* monoclinic Ge3Pt4SiZr4 (Pm): PET-OMAD-S (machine-learned potential) lowest optical phonon at the zone centre (negative if imaginary) 72.87 cm⁻¹
* TaMoAsP (Imm2): r²SCAN+rVV10 density of states within about 0.2 eV of the Fermi level 0.356 states/eV per atom, mean Fermi velocity 5.054 10⁵ m/s
* rhombohedral NSr2 (R-3m): rev-vdW-DF2 formation energy -0.70 eV per atom
* orthorhombic Al2CoCu2Nb (Pmma), cell parameters taken from NbRu2CoAl2: DFT-r2SCAN magnetic moment 0.11 μB per atom
* Sr2PtHg (R3m): DFT-PBEsol (remark: doubtful) mean Fermi velocity 4.880 10⁵ m/s
* cubic Br6Cs2KY (Fm-3m), (001) biaxial strain, ε = +2.4%: DFT-r2SCAN volume 42.5 Å³ per atom
* tetragonal InLu2NSc (P4/mmm): revTPSS formation energy -1.18 eV per atom
* hexagonal B2Ir3U (P6/mmm), +1.5% uniaxial deformation along [0001]: DFT-PBEsol density of states within about 0.2 eV of the Fermi level 1.157 states/eV per atom, spin polarisation near the Fermi level 75.44 %, largest spin moment on one atom 1.767 μB, energy relative to the unstrained cell 1.889 meV/atom, uniaxial stress, positive in tension 3.432 GPa
* monoclinic Au2Ba2Zn (C2/m), (001) biaxial strain, ε = -0.8%: DFT-r2SCAN lattice constant a 12.06 Å, lattice constant b 4.534 Å, lattice constant c 12.33 Å, density 8.044 g/cm³, mean distance to the nearest neighbour 2.957 Å, shortest distance from Ba to its first shell of neighbours 3.413 Å
* orthorhombic B4RuU (Cmmm), +2% uniaxial deformation along [001]: rev-vdW-DF2 density of states within about 0.4 eV of the Fermi level 0.991 states/eV per atom
* tetragonal CuLi2PS4 (I-42m): DFT-PBEsol volume 18.2 Å³ per atom
* hexagonal GeNTi2 (P63/mmc): MACE-MPA-0 (machine-learned potential) formation energy -1.27 eV per atom